Simulation summary

With r²SCAN+rVV10, we obtain for the reaction SiH3Cl(g) → SiH3* + Cl* (dissociative adsorption) at the two atoms of one dimer (bare Si and bare Si) on Si(001) 2x1 (rest of the surface covered with Cl) (2.36 nm² supercell) (remark: so low a frequency is only rough) a lower limit for the imaginary reaction-coordinate frequency of the activated complex of 177 cm⁻¹.

With DFT-LDA, we obtain for polar Pca2₁ HfO2 containing Y on 6.25% of cation sites together with compensating O-site vacancies on 1.56% of O sites ((001) film, +2% biaxial strain, one Hf30Y2O63 SQS) (remark: not checked against measurements) an average low-frequency dielectric constant at constant strain of 23.1, a clamped out-of-plane dielectric constant of the film (static) of 23.1, a direction-averaged optical permittivity of 5.08, a static dielectric constant for E ∥ a (long axis), clamped cell of 20.4, a clamped static relative permittivity along b of 25.9 and a static dielectric constant parallel to the polarization axis c at constant strain of 23.1.

With ωB97X-D3(BJ), we obtain for the transition state of the gas-phase silylation Rh(hfac)(CO)2 + SiH4 → Rh(SiH3)(CO)2 + Hhfac (singlet path; Hhfac: hexafluoroacetylacetone (enol), hfac: hexafluoroacetylacetonate) a magnitude of ν_imag of 75 cm⁻¹, a r_Rh–H (extra reactant–reactant bond) of 1.51 Å, a MBO of the extra Rh–H bond between the two reactants of 0.79 and a Hirshfeld partial charge summed over the first reactant's atoms of 0.04 e.

Calculations on Ti solute at the Σ7(321)[-111] STGB of fcc Ir (0.83 nm² per solute atom) with RPBE (remark: only its sign in r2SCAN was checked against measurements) yield a free-surface minus interface segregation energy per solute atom (Rice-Wang, negative = embrittling), with the most stable site on either fracture surface of -0.30 eV.

With HSE, we obtain for an O vacancy near the interface of monoclinic HfO2(001) on amorphous SiO2 (0.6 Å into the amorphous SiO2 from interface 2, at a site bonded to 1 Hf + 1 Si) (remark: one site in one model; a metastable level; this method missed its lab check; includes rebonding) an unrelaxed (vertical) level for charge +1→0, measured up from the VBM of monoclinic HfO2 of 4.93 eV, an ionic relaxation energy in charge state 0 after a vertical transition from charge state +1 of 1.83 eV, an unrelaxed (vertical) level for charge 0→+1, measured up from the VBM of monoclinic HfO2 of 1.32 eV, an ionic relaxation energy in charge state +1 after a vertical transition from charge state 0 of 1.78 eV and an offset ΔQ of the potential energy minima in the configuration coordinate diagram, +1/0 of 5.9 amu^½ Å.

With r²SCAN+rVV10//rev-vdW-DF2, we obtain for Rh(Me-amd)(CO) adsorbed on Si-terminated MnP-type RhSi(011) (axes b < a < c) (Me-amd: N,N'-dimethylacetamidinate) (remark: the same calculation in rev-vdW-DF2 missed its lab check) a ΔE_f (vs. Rh(s), CH4(g), NH3(g), H2O(g), H2(g)) of 4.53 eV.

Calculations on the reaction Zn* + 2 F* + H(Me2amd)(g) → Zn vacancy + ZnF(Me2amd)(g) + HF(g) (Me2amd = N,N'-dimethylacetamidinate) at a top Zn atom (originally bonded to 5 F) on ZnF2 (110) (1.65 nm² surface cell) with ωB97M-V//r²SCAN+rVV10 (remark: r2SCAN+rVV10 missed its lab check on which materials etch) yield an energy change of the overall reaction per etched atom of 3.72 eV.

With r²SCAN, we obtain for an O atom (bonded to 2 Ga and 1 Zn; 3.46 Å from the defect) at interstitial H (charge +1; as a hydroxyl; nearest metals Zn at 2.3 Å, In at 2.5 Å, Zn at 2.6 Å, In at 2.6 Å and In at 2.8 Å) in amorphous indium gallium zinc oxide with an atomic ratio of In:Ga:Zn = 2:2:1 (remark: not checked against measurements; a learned potential made the glass; without the cell's charged background, about 0.2 eV higher per unit of positive charge; with the core hole its sign may differ) an initial-state O 1s core-level binding energy shift relative to the O average in the defect-free film of -0.02 eV and a change in the atom's initial-state O 1s binding energy on introducing the defect of 0.01 eV.